Computed values

With transition-state theory on HSE06-D3(BJ)//r²SCAN+rVV10, we obtain for the reaction O-SiH2(SiH3)* + O3 → O-SiH(SiH3)(OOOH)* (oxidant's insertion; following O-H* + Si3H8 → O-SiH2(SiH3)* + SiH4; the grafted Si is bonded to one O of the surface) on α-cristobalite SiO2(101) with 4.9 single silanols per nm² (1.63 nm² cell) (remark: not checked against measurements; one determinant describes ozone poorly) a log10 of the rate of crossing the barrier in s⁻¹ (from the gas at 1 Torr, per free site, 100 °C) of 1.0, a log10 of the rate of crossing the barrier in s⁻¹ (from the gas at 1 Torr, per free site, 200 °C) of 1.2, a log10 of the rate of crossing the barrier in s⁻¹ (from the gas at 1 Torr, per free site, 300 °C) of 1.4, a log10 of the rate of crossing the barrier in s⁻¹ (from the gas at 1 Torr, per free site, 400 °C) of 1.5, a log10 of the rate constant of crossing the barrier in s⁻¹ (from the adsorbed state, 100 °C) of 8.4 and a log10 of the rate constant of crossing the barrier in s⁻¹ (from the adsorbed state, 200 °C) of 9.2.